Q: What does r2SCAN+rVV10 give for Zr(NEtMe)4 adsorbed on α-cristobalite SiO2(101) with 4.9 Si-CH3 per nm² (intact molecule, surface coverage 0.61 nm^-2)?
A: The shortest nonbonded distance from adsorbate Zr to surface H is 3.42 Å, the largest change in Zr-N bond length on adsorption is -0.018 Å and the largest change in C-H bond length on adsorption is 0.011 Å.

Task: estimate the r2SCAN+rVV10 result for ZrCl₄ on the diamond (100) (2×1) reconstructed surface with each dimer atom capped by one H (intact molecule, surface coverage 0.99 nm^-2).
Answer: shortest nonbonded distance from adsorbate Zr to surface H 3.44 Å and largest change in Zr-Cl bond length on adsorption 0.005 Å